First-principles data

crystal  case  functional  remark  change in adsorption energy relative to the clean surface (positive = weaker binding) [eV]
NH3 on Ru(0001) at an initial Cp coverage of 1.3 nm⁻²  in-plane cell area 1.59 nm²  r2SCAN+rVV10//rev-vdW-DF2  the same calculation in rev-vdW-DF2 missed its lab check on clean surfaces; the clean surface's cell may differ in width  0.17
Al(CH3)3 adsorbed on Al-terminated θ-CuAl2(001) precovered with 1.6 hfac per nm²  1.83 nm² cell, hfac: hexafluoroacetylacetonate  rev-vdW-DF2  this method missed its lab check on clean surfaces; the surface itself rearranges; the clean surface's cell may differ in width  0.06
H2 adsorbed on Ir(111) with an F precoverage of 13.6 nm⁻²  in-plane cell area 1.03 nm²  optB88-vdW//rev-vdW-DF2  the same calculation in rev-vdW-DF2 missed its lab check on clean surfaces; it binds differently on the clean surface  -0.72
SiCl adsorbed on Mo(110) with an Si precoverage of 14.3 nm⁻²  in-plane cell area 1.12 nm²  r2SCAN+rVV10//rev-vdW-DF2  the same calculation in rev-vdW-DF2 missed its lab check on clean surfaces; an adsorbed state may be short-lived  1.30
Ni(CH2CHCH2)Cp adsorbed on Ni/Si-terminated NiSi(111) precovered with 13.0 Si per nm²  in-plane cell area 1.16 nm²  r2SCAN+rVV10//rev-vdW-DF2  the same calculation in rev-vdW-DF2 missed its lab check on clean surfaces; it binds differently on the clean surface  1.55
Rh(cyclo[CCHCHCHCH])(CO)2 adsorbed on Rh(111) precovered with 5.7 CO per nm²  in-plane cell area 1.57 nm²  r2SCAN+rVV10//rev-vdW-DF2  the same calculation in rev-vdW-DF2 missed its lab check on clean surfaces; a ligand is bound by another atom than usual; the slab's lower magnetic state isn't used  0.14
atomic H adsorbed on Si-terminated CoSi2(111) precovered with 2.0 Co(Cp) per nm²  in-plane cell area 1.49 nm²  optB88-vdW//rev-vdW-DF2  the same calculation in rev-vdW-DF2 missed its lab check on clean surfaces; the clean surface's cell may differ in width  0.12
SiH3Cl* on Si-terminated tetragonal MoSi2(112) with O* preadsorbed at 12.1 nm⁻²  in-plane cell area 1.24 nm²  rev-vdW-DF2  this method missed its lab check on clean surfaces; the surface itself rearranges; the layer has a lower arrangement that the search missed; may include a further rebuilding of the surface; it binds differently on the clean surface  -0.22
Si2H6 adsorbed on the Si-terminated NbSi2(10-12) surface pre-covered by 5.2 I nm⁻²  in-plane cell area 1.53 nm²  RPBE//rev-vdW-DF2  the same calculation in rev-vdW-DF2 missed its lab check on clean surfaces; the surface itself rearranges; an adsorbed state may be short-lived; it may split as it lands; it binds differently on the clean surface  0.58
atomic H adsorbed on Al/Sc-terminated Al3Sc(111) precovered with 6.9 H per nm²  2.03 nm² cell  RPBE//rev-vdW-DF2  the same calculation in rev-vdW-DF2 missed its lab check on clean surfaces; the search may have missed a lower arrangement of the layer; the clean surface's cell may differ in width  0.25
Al(CH3CH(CH2)CH3)3 adsorbed on Al-terminated RuAl(100) precovered with 14.9 Al per nm²  1.61 nm² cell  optB88-vdW//rev-vdW-DF2  the same calculation in rev-vdW-DF2 missed its lab check on clean surfaces; an adsorbed state may be short-lived; the layer is metastable; it binds differently on the clean surface  0.27
Al(CH3)3 adsorbed on Al/Ni-terminated NiAl(110) precovered with 0.6 iPr-amd per nm²  1.64 nm² cell, iPr-amd: N,N'-diisopropylacetamidinate  rev-vdW-DF2  this method missed its lab check on clean surfaces; the clean surface's cell may differ in width  -0.06